formula & case & theory & remark & result \\
\hline
reaction Ir(C2H4)2(Cp)* → Ir(cyclo[CCHCHCHCH])(C2H4)2* + H* on Si-terminated IrSi(011) (axes b < a < c) & - & optB88-vdW//rev-vdW-DF2 & the same calculation in rev-vdW-DF2 missed its lab check & Ea,app (from the gas-phase reactant) -0.53 eV \\
reaction Al(C2H5)2(Cp)* → Al(C2H5)2* + (Cp)* on Al-terminated θ-CuAl2(001) & - & RPBE//rev-vdW-DF2 & - & Ea,app (from the gas-phase reactant) 0.67 eV \\
reaction Rh(acac)(cod)* → Rh(cyclo[CH2CH2CHCHCH2CHCHCH])(acac)* + H* on Rh(111) precovered with 1.3 acac per nm² & 1.57 nm² cell, acac: acetylacetonate, cod: 1,5-cyclooctadiene & r2SCAN+rVV10//rev-vdW-DF2 & the same calculation in rev-vdW-DF2 missed its lab check on clean surfaces' barriers; any barrier to entering the layer is left out; the slab's lower magnetic state isn't used & Ea,app (from the gas-phase reactant) -2.29 eV \\
CO2* → CO* + O* over Ru(0001) with a CO precoverage of 5.9 per nm² & lateral cell area: 1.02 nm² & optB88-vdW//rev-vdW-DF2 & the same calculation in rev-vdW-DF2 missed its lab check on clean surfaces' barriers; any barrier to entering the layer is left out & Ea,app (from the gas-phase reactant) -0.09 eV \\
dissociation of adsorbed SiHBr3 into adsorbed SiBr3 and H on Mo(110) & - & RPBE//rev-vdW-DF2 & it probably has a faster way to split; the saddle is mainly another motion than the bond's breaking; further bonds break past the saddle; the top lies below the separated reactants or products & Ea,app (from the gas-phase reactant) 0.15 eV \\
cleavage of one Al–Cl bond of Al(acac)Cl2* to yield Al(acac)Cl* and Cl* on the Al/Ni-terminated (110) surface of NiAl & acac: acetylacetonate & RPBE//rev-vdW-DF2 & the top lies below the separated reactants or products & Ea,app (from the gas-phase reactant) 0.41 eV \\
the reaction SiI3N(C(CH3)(NCH(CH3)2))(CH(CH3)2)* → iPr-amd* + SiI3* on Si-terminated CoSi2(111) & iPr-amd: N,N'-diisopropylacetamidinate & RPBE//rev-vdW-DF2 & - & Ea,app (from the gas-phase reactant) 3.06 eV \\
reaction Ir(acac)(CO)2* → Ir(acac)(CO)* + CO* on Ir(111) precovered with 7.4 O per nm² & 1.61 nm² cell, acac: acetylacetonate & RPBE//rev-vdW-DF2 & - & Ea,app (from the gas-phase reactant) 0.83 eV; ΔΔE_TS (covered − clean, each vs. gas phase) 1.01 eV \\
SiBr3Cl(ads) → SiBr3(ads) + Cl(ads) on Si-terminated TaSi2(10-12) & - & RPBE//rev-vdW-DF2 & only an estimate, as no saddle converged & Ea,app (from the gas-phase reactant) 1.26 eV \\
*SiH3Br → *SiH2Br + *H on C54-TiSi2(111) (Si-terminated) & - & optB88-vdW//rev-vdW-DF2 & the same calculation in rev-vdW-DF2 missed its lab check; the saddle is mainly another motion than the bond's breaking & Ea,app (from the gas-phase reactant) -0.17 eV \\
elementary step AlFI2* → AlI2* + F* at the Al/Rh-terminated (110) surface of RhAl & - & r2SCAN+rVV10//rev-vdW-DF2 & the same calculation in rev-vdW-DF2 missed its lab check; only an estimate, as no saddle converged & Ea,app (from the gas-phase reactant) -1.99 eV \\
the reaction Si2H6* → SiH3SiH2* + H* on Si-terminated TiSi(210) (axes b < c < a) & - & r2SCAN+rVV10//rev-vdW-DF2 & the same calculation in rev-vdW-DF2 missed its lab check; the barrier may be far too high, as the path may not begin at the reactant's lowest pose & Ea,app (from the gas-phase reactant) -1.40 eV \\
cyclo[CH(SiCl3)CHCHCHCH]* -> (Cp)* + SiCl3* on Si-terminated Mo3Si(110) & - & RPBE//rev-vdW-DF2 & - & Ea,app (from the gas-phase reactant) 1.36 eV \\
reaction CO2* → CO* + O* on Al-terminated RuAl(100) precovered with 16.7 O per nm² & lateral cell area: 1.07 nm² & RPBE//rev-vdW-DF2 & the layer has a lower arrangement that the search missed; the surface itself rearranges; the layer rearranges into a lower form than its reference; a reactant or product has no intact minimum & Ea,app (from the gas-phase reactant) -0.82 eV; ΔΔE_TS (covered − clean, each vs. gas phase) -0.72 eV \\
elementary step *SiI3OC(CH3)(CHC(CH3)(O)) → *SiI2OC(CH3)(CHC(CH3)(O)) + *I on the Si termination of RhSi(011) (structure type MnP, cell axes b < a < c) & - & RPBE//rev-vdW-DF2 & - & Ea,app (from the gas-phase reactant) -0.05 eV \\
reaction H2* → 2 H* on Si-terminated tetragonal MoSi2(112) precovered with 14.5 O per nm² & lateral cell area: 1.24 nm² & rev-vdW-DF2 & this method missed its lab check on clean surfaces' barriers; the layer has a lower arrangement that the search missed; the surface itself rearranges; may include a further rebuilding of the surface & Ea,app (from the gas-phase reactant) 1.00 eV \\
elementary step AlH2(CH3)* → AlH(CH3)* + H* at the Al/Ir-terminated (110) surface of IrAl & - & optB88-vdW//rev-vdW-DF2 & the same calculation in rev-vdW-DF2 missed its lab check & Ea,app (from the gas-phase reactant) -3.46 eV \\
the reaction Ti(N(CH3)2)3(Cp)* → Ti(CH3NCH2)(N(CH3)2)2(Cp)* + H* on Al-terminated Al3Ti(110) & - & RPBE//rev-vdW-DF2 & - & Ea,app (from the gas-phase reactant) 2.20 eV \\
SiI2* -> SiI* + I* on δ-Ni2Si(100) with Ni termination, in the b < a < c setting & - & r2SCAN+rVV10//rev-vdW-DF2 & the same calculation in rev-vdW-DF2 missed its lab check; the saddle has no imaginary mode on a rigid slab; the top lies below the separated reactants or products & Ea,app (from the gas-phase reactant) -4.00 eV \\
conversion of the ring species cyclo[CH2CH2CH2CH2CHCH]* to cyclo[CH2CH2CH2CHCHCH]* with release of H* onto Cu(111) & - & RPBE//rev-vdW-DF2 & - & Ea,app (from the gas-phase reactant) 1.87 eV \\
the reaction Si2H6* → 2 SiH3* on Ru/Si-terminated CsCl-type RuSi(110) & - & optB88-vdW//rev-vdW-DF2 & the same calculation in rev-vdW-DF2 missed its lab check; it probably has a faster way to split & Ea,app (from the gas-phase reactant) -1.70 eV \\